We ran r2SCAN on a Fe-on-Ta substitution in trigonal tantalum hemicarbide (P-3m1, No. 164) and found that its Bader charge of Fe is 0.40 e, its magnetic moment of Fe is 2.89 μB, its relaxation volume is -3.8 Å³ and its shortest Fe-C distance is 2.16 Å.

We ran HSE06 on a Ti interstitial defect in silicon (charge 0, spin 1, about C3v symmetry, nucleus: Si with 4 Si at 2.35 to 2.42 Å and 1 Ti at 2.75 Å, 2.75 Å from the atom with the most spin, mean of 3 alike) (remark: the ground state is unsure) and found that its net spin on the atom (in its Voronoi cell) is 0.090 electrons, its net s spin on the atom (in its PAW sphere) is 0.001 electrons, its net p spin on the atom (in its PAW sphere) is 0.027 electrons and its net d spin on the atom (in its PAW sphere) is 0.001 electrons.

When an S atom (in CH3O3S; bonded to 3 O and C; accepting an H bond from O) of the adsorbed product of the step OH* + MeSO3H → O3SMe* + H2O on hydroxylated rutile SnO2(110), with 4.7 terminal OH and 4.7 bridging OH per nm² (coverage 0.78 per nm²) is calculated with r²SCAN ΔSCF on r²SCAN+rVV10 geometries (remark: its lab check passed, but had no case like this; the product may have lower forms), the core-level S 2p3/2 binding energy (from the vacuum level of the adsorbate-free surface, calibrated to one measured line) is 173.55 eV.

We ran harmonic transition-state theory on r²SCAN+rVV10//rev-vdW-DF2 on the reaction MoO2Br2* → MoOBr2* + O* on Mo(110) precovered with 23.2 B per nm² (1.12 nm² cell) (remark: the same calculation in rev-vdW-DF2 missed its lab check on clean surfaces' barriers; may be too fast, as any rise to the separated fragments isn't counted) and found that its log10 of the reaction probability per collision from the gas (300 °C) is 0.0.

When cubic boron arsenide (F-43m, No. 216) (under [111] uniaxial compressive stress) is calculated with r2SCAN, the volume change (at 12% compressive strain) is -8.8 %, the volume change (at 14% compressive strain) is -10.0 %, the volume change (at 16% compressive strain) is -11.2 %, the volume change (at 18% compressive strain) is -12.3 %, the volume change (at 20% compressive strain) is -13.4 % and the volume change (at 22% compressive strain) is -14.2 %.

When the antipolar Pbca phase of ZrO2 with Ga substituted on 12.5% of the cation sites and 3.12% of the O sites vacant for charge compensation (lattice-matched to the polar phase's (001) plane under +2% biaxial strain, own minimum-energy orientation, cation disorder from a single Zr28Ga4O62 SQS) is calculated with r²SCAN+rVV10 (remark: not checked against measurements), the theoretical band gap (counting any defect levels) is 4.02 eV.

When the homogeneous gas reaction in which Nb(CH3O)5 and AlCl3 swap ligands to yield Nb(CH3O)4Cl and Al(CH3O)Cl2 is calculated with collision theory for hard spheres 5 Å across (remark: not checked against measurements; no saddle was found, and the real rate may be far lower; the pair may be trapped as a complex), the log10 of an upper bound on the rate constant in cm³ molecule⁻¹ s⁻¹ (100 °C, high-pressure limit) is -9.6, the log10 of an upper bound on the rate constant in cm³ molecule⁻¹ s⁻¹ (200 °C, high-pressure limit) is -9.6, the log10 of an upper bound on the rate constant in cm³ molecule⁻¹ s⁻¹ (300 °C, high-pressure limit) is -9.5 and the log10 of an upper bound on the rate constant in cm³ molecule⁻¹ s⁻¹ (400 °C, high-pressure limit) is -9.5.

When a P-on-Si substitution paired with a C interstitial in 4H-silicon carbide (energetically preferred configuration in each charge state) is calculated with DD-r²SCAN (remark: the spin is unsure; not checked against measurements), the lowest principal value of the elastic dipole (positive if it expands the crystal) (charge +1, Fermi level at the valence band top) is 8.4 eV, the middle principal value of the elastic dipole (positive if it expands the crystal) (charge +1, Fermi level at the valence band top) is 9.0 eV and the highest principal value of the elastic dipole (positive if it expands the crystal) (charge +1, Fermi level at the valence band top) is 29.1 eV.

When polar orthorhombic (Pca21) ZrO2 with Sr on 6.25% of the cation sites and compensating vacancies on 3.12% of the O sites (clamped to the polar phase's (111) plane at 0% biaxial strain, in its own lowest orientation, one quasi-random Zr30Sr2O62 cell) is calculated with r2SCAN (remark: not checked against measurements), the energy relative to the polar Pca21 film is 0.0 meV per formula unit.

When an O atom (neighbours Ga at 1.83 Å (which has 4 O), In at 2.10 Å (6 O), In at 2.13 Å (6 O); 2.52 Å from the defect) at interstitial H (charge -1; as H on metal; nearest metals Ga at 1.7 Å, Zn at 1.7 Å, Ga at 2.4 Å, In at 2.9 Å and In at 2.9 Å) in amorphous InGaZnO_x (In/Ga/Zn molar ratio 3/2/1) is calculated with LAK ΔSCF on r²SCAN geometries (remark: not checked against measurements; a learned potential made the glass; usually not the lowest form at this charge; without the cell's charged background, about 0.2 eV higher per unit of positive charge), the core-level O 1s binding-energy shift (relative to its element's mean in the defect-free film) is -0.15 eV.

When an O vacancy with 2 H atoms added near the interface of a HfO2/SiO2 gate stack on Si0.75Ge0.25(001) strained to Si (within the amorphous SiO2 network, 1.3 Å beyond interface 1, where the upper (001) surface of Si0.75Ge0.25 joins it) is calculated with r2SCAN (remark: one site in one model; not checked against measurements), the passivation reaction energy (negative if exothermic) exchanging atoms with H2 molecules (Fermi level at mid-gap of Si0.75Ge0.25) is -1.35 eV.

When V substituting for Ta in amorphous TaC (avg. over sites) is calculated with r2SCAN (remark: not checked against measurements; a learned potential made the glass), the substitution energy (against bulk V and bulk Ta) is 0.43 eV.

When MgZnO2 (Pmc21) with F on 3.12% of the O sites (1.3×10²¹ cm⁻³) (ordered alloy, periodic array of neutral dopants, site beside 2 Mg and 2 Zn, at the undoped r2SCAN lattice, site symmetry m, no spin-orbit coupling) is calculated with HSE06 on r²SCAN geometries (remark: this method missed its lab check; another form is close in energy, and other methods may prefer it), the optical effective mass along a (undoped host with as many electrons in rigid bands) is 0.480 m_e, the optical effective mass along b (undoped host with as many electrons in rigid bands) is 0.496 m_e and the optical effective mass along c (undoped host with as many electrons in rigid bands) is 0.488 m_e.

When the reaction Rh(C2H4)2(acac)* → Rh(C2H4)2* + acac* on Rh(111) precovered with 5.1 C2H5 per nm² (1.57 nm² cell, acac: acetylacetonate) is calculated with rev-vdW-DF2 (remark: this method missed its lab check on clean surfaces' barriers; DFT didn't follow the whole path), the activation barrier from the adsorbed reactant is 2.69 eV and the energy of the transition state relative to the gas-phase reactant is 2.00 eV.

We ran PBEsol ΔSCF on r²SCAN+rVV10 geometries on a surface Co atom (bonded to 9 Co, and to C and Co of the adsorbate; level with the adsorbate-free surface's top heavy atom; one of 3 alike) beside the adsorbed product of the step CCTBA → CO* + C11H10Co2O5* (CCTBA dissociates at its Co-C bond) on bare Co(0001) (coverage 1.19 per nm²) (remark: its lab check passed, but had no case like this; its calibration, in a metal, may not carry over; the product may have lower forms; about the mean of a spin-split line) and found that its core-level Co 2p3/2 binding energy (from the Fermi level, calibrated to one measured line) is 778.32 eV.

We ran rev-vdW-DF2//r²SCAN+rVV10 on the etch step *Zn + *SH + HCl(g) → *Zn-Cl + H2S(g) (HCl turning SH into H2S; once the site has reacted with 1 HCl) on bare ZnS(110) of the F4̄3m zinc-blende polymorph (1.22 nm^2 surface supercell) (remark: not checked against measurements; other bonds change too) and found that its reaction energy (from the separated reactants to the separated products, at the best site found) is -0.12 eV.

When a wurtzite AlN(0001) film sandwiched between two Pt(111) electrodes under short-circuit boundary conditions (8 cation planes thick, fcc Pt strained to fit the film, abrupt single-domain model, with 1/3 N added for each outermost cation at its top interface, polarized away from the top interface) is calculated with PBEsol on r²SCAN+rVV10 geometries (remark: not checked against measurements; an electrode reconstructed; an electrode reconstructed in the reference capacitor; includes any change in the interface's reconstruction), the energy change from the stoichiometric interface (relative to N2 at 0 K, uncorrected) is 0.88 eV per N added.

When CH3 adsorbed on the Al(CH3)-precovered (5.9 nm⁻²), Al/Rh-terminated RhAl(110) surface (cell cross-section 1.01 nm^2) is calculated with rev-vdW-DF2 (remark: this method missed its lab check on clean surfaces; the layer rearranges into a higher form than its reference, and a lower one may exist), the adsorption energy (negative if bound) is -1.21 eV and the change in adsorption energy from the clean surface (positive if weaker) is 0.71 eV.

We ran rev-vdW-DF2 on an ordered monolayer of the phosphonic acid C11H25O3P (R-PO(OH)2 → RPO3H* + H*, R = undecyl, H* on a surface anion) on bare GaN(10-10) (2.43 molecules per nm², 2 per cell) (remark: not checked against measurements; protons moved, so the layer isn't quite the equation's product) and found that its reaction energy per molecule (from the uncoated surface and the gas, negative if favourable) is -5.84 eV and its reaction energy per area (from the uncoated surface and the gas, negative if favourable) is -14.2 eV/nm².

We ran r²SCAN with semicore states on an O atom (bonded to 2 Ga at 1.79 to 1.82 Å) in amorphous Ga2O3 (undefected host, quenched structure no. 6) (remark: such values missed their lab check; a learned potential made the glass; the sign means little, as η is near 1) and found that its quadrupole coupling C_Q of ¹⁷O is -4.66 MHz.

When a Zr-on-Al substitution in cubic Ga3AlP4 (P-43m, No. 215) (alloy with ordered site occupancies) is calculated with HSE06 (remark: this method missed its lab check), the highest stable charge is 1 e and the lowest stable charge is -1 e.

When the reaction Al(CH3CH(CH2)CH3)2(Me-amd)* → Al(CH3CH(CH2)CH3)(Me-amd)* + CH3CH(CH2)CH3* on Al-terminated NiAl(100) (Me-amd: N,N'-dimethylacetamidinate) is calculated with harmonic transition-state theory on rev-vdW-DF2 (remark: this method missed its lab check on barriers; the saddle is mainly another motion than the bond's breaking), the log10 of the forward rate constant in s⁻¹ (200 °C) is 11.7, the log10 of the forward rate constant in s⁻¹ (300 °C) is 11.8, the log10 of the forward rate constant in s⁻¹ (400 °C) is 11.9, the log10 of the backward rate constant in s⁻¹ (300 °C, per site at unit coverages) is 2.7 and the log10 of the reaction probability per collision from the gas (300 °C) is 0.0.

We ran LAK on r²SCAN+rVV10 geometries on 2H-MoSe2 (P63/mmc) with F on 2.08% of the Se sites (6.7×10²⁰ cm⁻³) (bulk layered crystal, periodic array of neutral dopants, at the undoped r2SCAN+rVV10 lattice, site symmetry m, no spin-orbit coupling) (remark: not checked against measurements; another form is close in energy, and other methods may prefer it) and found that its magnetic moment per dopant is 1 μB, its magnetic moment on F is 0.04 μB and its magnetic moment on F's neighbors is 1.02 μB.

When a vacant W site in 2H-tungsten disulfide (total spin moment of 0 μB in the 0 charge state and 1 μB in the -1 charge state) is calculated with HISS, the mass-weighted displacement ΔQ between the charge states (0/-1) is 1.52 amu^½ Å and the largest displacement of an atom between the charge states (0/-1) is 0.06 Å.